Calculated properties

Crystal; Symmetry; Case; Theory; Result
tetragonal Mg2SnSiN4; No. 82; point defect Cu_Mg (site 1 of 2), site fraction 1/8; GGA-PBEsol; "lattice constant a 4.704 Å; lattice constant c 8.753 Å; mean distance from the doped site to its 4 nearest neighbours 2.080 Å; change in volume per atom -0.773 %"
SnO; Pmmn; Ga substituting for Sn, under -1.6% of biaxial strain in the (100) plane, 12.5% Ga; rev-vdW-DF2; "lattice constant a 3.777 Å; lattice constant b 3.808 Å; lattice constant c 4.672 Å; mean distance from the doped site to its 4 nearest neighbours 2.110 Å; change in volume per atom -3.127 %"
monoclinic In2Ga3AlN6; No. 8; -; GGA-PBEsol; "lattice constant a 17.16 Å; lattice constant b 3.276 Å; lattice constant c 5.672 Å; density 6.068 g/cm³; mean distance to the nearest neighbour 1.950 Å; β of the conventional cell 109.3 °"
trigonal SnGeSi; No. 156; point defect B_Si (site 2 of 4), site fraction 1/12; GGA-PBEsol; "lattice constant a 4.092 Å; lattice constant c 20.52 Å; mean distance from the doped site to its 4 nearest neighbours 2.210 Å; change in volume per atom -2.756 %"